Simulation summary

Crystal & System & Theory & Remark & Oxygen-17 quadrupolar coupling C_Q [MHz] \\
\hline
amorphous In-Ga-Zn oxide (In:Ga:Zn = 2:3:1) & O atom (bonded to 3 In and 1 Ga; 3.17 Å from the defect) at an O vacancy holding two H (charge +2; as one H on metal and a hydroxyl; the missing O was bonded to 2 In, 1 Ga and 1 Zn; nearest metals Ga at 1.8 Å, In at 2.2 Å, Zn at 2.5 Å, In at 2.5 Å and In at 3.6 Å) & LAK on r2SCAN geometries & such values missed their lab check; a learned potential made the glass; the sign means little, as η is near 1 & 2.17 \\